Simulation summary

r2SCAN+rVV10 gives RhSSn in P21/c a shear modulus G of 75 GPa and an elastic modulus (E) of 189 GPa.

r2SCAN predicts that AgF5Pd2 in C2/m has a calculated density of 6.03 g/cm^3, an energy relative to competing phases of 56 meV/atom and a cohesive energy per atom of 3.24 eV atom⁻¹.

r2SCAN predicts that the (11-2) surface of Hf3SnO8 in P-1 has a VBM depth below vacuum of 6.77 eV.

r2SCAN predicts that the (31-3) face of Ga3N4Y in Cm has a surface energy σ of 1.17 J m-2.

r2SCAN predicts that the (103) face of ZrCuSiAs-type AsLaOZn (remark: may be polar) has a surface energy σ of 0.88 J m-2.

r2SCAN predicts that interstitial H in HoAu4 in I4/m (remark: in a cell of 10 atoms) has an Eb of one added H atom of -0.55 eV and a ΔV on adding one H atom of 6.5 Å^3.

r2SCAN gives the (100) face of Cu5SbY12 in Immm a vacuum work function of 3.00 eV.

r2SCAN gives CoMnP2 in Pmn21 a formation energy of -0.52 eV atom⁻¹.